GGA-PBE gives a two-dimensional structure of Sn2ZrS3Se3 an electron effective mass of 0.40 electron masses.

GGA-PBE predicts that AlGaN2 [P3m1] (biaxially strained by -3% in the (0001) plane) has an electron effective mass of 0.25 electron masses.

GGA-PBE predicts that Sn2BiKO6 [C2/m] has an electron effective mass of 0.38 electron masses.

vdW-DF2 gives cubic perovskite PbRbCl3 an electron effective mass of 0.28 electron masses.

PBE+D3(BJ) gives MoWS2Se2 [Pm] (biaxially strained by -1.5% in the (001) plane) an electron effective mass of 0.53 electron masses.

DFT-LDA gives Zn2MgSe3 [P3m1] an electron effective mass of 0.11 electron masses.

r2SCAN+rVV10 gives Ga3InSe3S [P3m1] (+1.5% [0001] uniaxial strain) an electron effective mass of 0.16 electron masses.

GGA-PBEsol gives Zn7HgTe8 [Pm] (biaxially strained by +3% in the (010) plane) an electron effective mass of 0.05 electron masses.

GGA-PBE gives a two-dimensional structure of GaSe an electron effective mass of 0.16 electron masses.

r2SCAN meta-GGA gives Zn3MgSSe3 [Pm] (+2% (001) biaxial strain, out-of-plane dimension fixed) an electron effective mass of 0.15 electron masses.

GGA-PBEsol predicts that Ge2N2O [Cmc21] (biaxially strained by -3.6% in the (100) plane) has an electron effective mass of 0.32 electron masses.

r2SCAN+rVV10 predicts that In2AlAs2Sb [Imm2] has an electron effective mass of 0.05 electron masses.

SCAN gives CaAsO3 [Fm-3m] an electron effective mass of 0.23 electron masses.

GGA-PBE gives cubic GaN an electron effective mass of 0.14 electron masses. As measured, GaN (F-43m) has an electron mass of 0.15 m_e (zincblende, band edge).

PBE+D3(BJ) gives WMo3S6Se2 [Pm] (+1% uniaxial strain along [010], other dimensions held) (remark: doubtful) an electron effective mass of 0.70 electron masses.

r2SCAN+rVV10 predicts that GaAl2InSc4N8 [P2/m] (-1% [010] uniaxial strain) has an electron effective mass of 0.31 electron masses.

r2SCAN+D4 gives moissanite-6H (SiC) (biaxially strained by -2.4% in the (11-20) plane) an electron effective mass of 0.42 electron masses. Measurements on unstrained SiC (6H, P63mc) find an electron mass of 0.69 m_e.

r2SCAN+D4 gives high quartz (SiO2) (biaxially strained by +2% in the (11-20) plane) an electron effective mass of 0.52 electron masses. Measurements on SiO2 (amorphous) find an electron mass of 0.5 m_e (film, tunnelling effective mass, thermally grown thin oxide, Fowler-Nordheim tunnelling).

DFT-LDA gives AlGaIn2O6 [P-6m2] an electron effective mass of 0.24 electron masses.

GGA-PBEsol predicts that GaInO3 [R32] (biaxially strained by -0.5% in the (0001) plane) has an electron effective mass of 0.18 electron masses.

DFT-LDA predicts that a two-dimensional structure of GeSSe (with the lattice vectors of SnSSe) has an electron effective mass of 0.33 electron masses.

GLLB-SC gives a two-dimensional structure of BiSbTe3 an electron effective mass of 0.11 electron masses.

GGA-PBE gives Rb5Cl4I [P4/mmm] an electron effective mass of 0.43 electron masses.

r2SCAN meta-GGA gives Mg4SSe2Te [Cm] an electron effective mass of 0.23 electron masses.

DFT-LDA gives Pb3RbCs2I9 [P-3m1] an electron effective mass of 0.12 electron masses.

vdW-DF2 predicts that Mo4S5Se3 [Cm] (-3.6% (100) biaxial strain, out-of-plane dimension fixed) (remark: doubtful) has an electron effective mass of 0.66 electron masses.

GFN1-xTB (tight binding) gives W4S5Se3 [P3m1] (biaxially strained by -3% in the (0001) plane) an electron effective mass of 0.63 electron masses.

PBE+D3 gives ZnMgTe2 [P3m1] an electron effective mass of 0.12 electron masses.

GGA-PBEsol gives ZrHfO4 [I41/a] (+1.6% [001] uniaxial strain) an electron effective mass of 0.85 electron masses.

GGA-PBE gives Nb2LiNaO6 [R3] (biaxially strained by +0.5% in the (0001) plane) (remark: doubtful: the k-points may have missed a band edge, or a crossing of bands) an electron effective mass of 1.26 electron masses.

GGA-PBE predicts that Si2N2O [Imm2] has an electron effective mass of 0.48 electron masses.

r2SCAN meta-GGA predicts that PdK2Cl4 [P4/mmm] (+3.6% (100) biaxial strain, out-of-plane dimension fixed) has an electron effective mass of 1.17 electron masses.